Calculated properties

compound  system  method  remark  Δ‡G at 25 °C (greatest increase from the reactants or any preceding local minimum) [kJ mol⁻¹]  log10 of the Eyring rate constant per bond (s⁻¹) in pure water at 25 °C
neutral In–N bond hydrolysis in In(OH)F(H2O)–NHIn(OH)2(H2O) (InN cluster model) in water  hydrolyzed in pure water, 3 more waters included explicitly  ωB97M-V/C-PCM//B3LYP-D4  this method missed its lab check; the metal has fewer neighbors than in many solids, so may react far more easily than its film; the metal may hold too few waters; ωB97M-V's barriers on metals are below measured ones; forms with a further bridge, which can be much lower, were left out  70.8  0.4